First-principles data

[HSE06] tetragonal tungsten trioxide [P4/ncc], +2% (001) biaxial strain, out-of-plane dimension fixed: maximum zone-centre vibrational frequency of the computational cell = 1077 cm-1, total energy per atom referenced to zero strain = 11.31 meV per atom, average in-plane stress (tensile positive) = 8.181 GPa